Computed values

At the DFT-r2SCAN level, trigonal Nb2ZnBa3O9 (space group No. 164) shows a volume of 14 Å³ per atom.